| formula | symmetry | method | remark | mean electron mass [m_e] |
|---|---|---|---|---|
| CuCd2GaSe4 | Pmn21 | DFT (r2SCAN) | - | 0.08 |
| MgTl2SiTe3Se | Cm | TASK | - | 0.41 |
| SrCO3 (strontium carbonate) | P2_1/m, #11 | DFT (r2SCAN) | - | 1.28 |
| Na6LaLuAs4 | C2/m | OFR2 | doubtful | 0.42 |
| ordered Al0.5Ga0.5BiV2O8 | P1, #1 | DFT (PBEsol) | doubtful | 2.01 |
| ordered GaP0.25As0.5Sb0.25 | I-4, #82 | SCAN | - | 0.04 |
| lithium gold hydride LiAuH2 | R-3m, #166 | r2SCAN+D3(BJ)-ATM | - | 0.10 |
| Na2Sc2TiSn3O12 | R3 | DFT (r2SCAN) | - | 0.73 |
| Cu2La2O2SSe | P4mm | DFT (r2SCAN) | - | 0.60 |
| TlAlPo2 | I4/mcm, #140 | DFT (r2SCAN) | - | 0.32 |
| radium silver tin sulfide RaAg2SnS4 | I222, #23 | DFT (PBEsol) | - | 0.30 |
| ordered LiMg0.5Zn0.5N | R3m, #160 | r2SCAN+D4 | - | 0.22 |
| CsRbBr2F2 | Cmcm | DFT (LDA) | - | 1.04 |
| Al3In2As2Sb3 | Cm | DFT (PBEsol) | - | 0.05 |
| GaAl2P2Sb | Cm, #8 | optB86b-vdW | - | 0.22 |
| Sr5Ta2Sb2O15 | P3m1, #156 | DFT (PBEsol) | - | 0.57 |
| HfTeSe4 | C2/m, #12 | HSE03+SOC | doubtful | 0.15 |
| Mg4CdBeS3Te3 | Cm, #8 | DFT (PBEsol) | - | 0.22 |
| potassium gallium hydride KGaH2 | Cmcm, #63 | WC | - | 0.13 |
| ordered SrS0.25Se0.75 | P2/c, #13 | DFT (PBEsol) | doubtful | 0.38 |
| InAl2GaP3As | Pm | PBEsol+D3(BJ) | doubtful | 0.31 |
| Li4SO3H4 | Pm | DFT (PBEsol) | - | 0.51 |
| GeGa2Te4 | I-4 | hybrid DFT (HSE06) | - | 0.44 |
| ordered Sn0.25Ge0.5Si0.25SeS | P2, #3 | LAK | - | 0.80 |